Calculated properties

Ta single atom on freestanding 1H-MoS2 (monolayer) with a 21.8° tilt grain boundary of 5-7 dislocation cores and S-S bonds / r2SCAN+rVV10 (remark: not checked against measurements; the atom falls into the opening, which then holds it; a hop in from further out wasn't calculated; leaving the opening costs more) / through-sheet diffusion barrier from where the atom lands: 0.00 eV
one Mg atom on free-standing graphene with a divacancy whose 4 rim atoms each carry one H / RPBE on r2SCAN+rVV10 geometries (remark: not checked against measurements) / through-sheet diffusion barrier from where the atom lands: 1.86 eV
isolated Pd atom on a suspended pristine 1H-MoS2 monolayer / rev-vdW-DF2 on r2SCAN+rVV10 geometries (remark: not checked against measurements; the top is a crossing of two electronic states; assumes that the spin changes freely) / through-sheet diffusion barrier from where the atom lands: 5.55 eV
one Ir atom on free-standing pristine monolayer 1H-WSe2, at 2% biaxial tension / rev-vdW-DF2 on r2SCAN+rVV10 geometries (remark: not checked against measurements; may not be converged; a trap on the path costs more to leave) / through-sheet diffusion barrier from where the atom lands: 0.53 eV
one Mn atom on suspended single-layer 1H-MoTe2 with two vertically aligned Te vacancies, one per face / RPBE on r2SCAN+rVV10 geometries (remark: not checked against measurements; a trap on the path costs more to leave; assumes that the spin changes freely; leaving the opening costs more) / through-sheet diffusion barrier from where the atom lands: 0.63 eV
one rhodium atom on an unsupported 1T-phase HfSe2 monolayer with one selenium vacancy on the upper side / RPBE on r2SCAN+rVV10 geometries (remark: not checked against measurements; may not be converged; leaving the opening costs more) / out-of-plane diffusion barrier across the sheet from the top side, from the landing site: 1.15 eV / activation energy for passing through the sheet from below, starting from the landing site: 0.97 eV
one Bi atom on free-standing single-layer h-BN with a tetravacancy (one N and its three neighbours) where O replaces each of the 6 rim atoms / rev-vdW-DF2 on r2SCAN+rVV10 geometries (remark: not checked against measurements; assumes that the spin changes freely) / through-sheet diffusion barrier from where the atom lands: 2.03 eV
Fe single atom on free-standing 1L 1T-PtSe2 with one V_Pt / HSE06+rVV10 on r2SCAN+rVV10 geometries (remark: not checked against measurements; may not be converged; the atom pulls one of the sheet's from its place; leaving the opening costs more) / out-of-plane diffusion barrier across the sheet from the top side, from the landing site: 4.00 eV / activation energy for passing through the sheet from below, starting from the landing site: 0.86 eV